Compound & Symmetry & Functional & Remark & Average Pd-site bond length (12 nearest neighbors) [Å] \\
\hline
Pd$_2$Co$_3$V & C2/m & DFT (PBEsol) & doubtful & 2.585 \\
Ag$_3$PdZn & Cm & r2SCAN meta-GGA & - & 2.839 \\
CuPdRh$_6$ & C2/m & r2SCAN meta-GGA & - & 2.699 \\
Cu$_3$PdAg$_4$ & C2/m & r2SCAN meta-GGA & - & 2.766 \\